Calculated properties

Formula	Space group	Case	Theory	Calculated band gap [eV]	expt.
PdTe2	Pa-3	(001) surface, 13.5 Å film	DFT (PBEsol)	0.00	bulk PdTe2 (C6, P-3m1): band gap = 0 eV (a metal, no gap)